Computed values

Formula & Space group & Theory & Theoretical E$_{g}$ [eV] \\
\hline
La2US5 & Pnma & r2SCAN & 0.33 \\
intermetallic LaNiIrSn$_{2}$ & #129 & HSE06 & 0.00 \\
BaAgSn2S6 & C2/c & HSE06 & 0.00 \\
rubidium cobalt chromium chloride RbCo$_{2}$CrCl$_{8}$ & #148 & HSE06 & 2.97 \\
Fe2Ni3Pd2 & C2/m & r2SCAN & 0.00 \\
cesium tungsten chloride Cs$_{3}$WCl$_{8}$ & #36 & r2SCAN+U+rVV10 & 0.81 \\
As3 La8 Se4 Te1 & #166 & r2SCAN+rVV10 & 0.00 \\
calcium iron americium oxide CaFe$_{2}$AmO$_{6}$ & #4 & r2SCAN+U & 0.96 \\
rubidium sodium copper fluoride Rb$_{2}$NaCu$_{2}$F$_{7}$ & #139 & HSE06 & 2.71 \\
barium ruthenium antimonide BaRu$_{2}$Sb$_{2}$ & #139 & HSE06 & 0.00 \\
rubidium potassium yttrium fluoride Rb$_{2}$KYF$_{6}$ & #225 & HSE06 & 8.24 \\
intermetallic RhIrPdPt & #160 & r2SCAN & 0.00 \\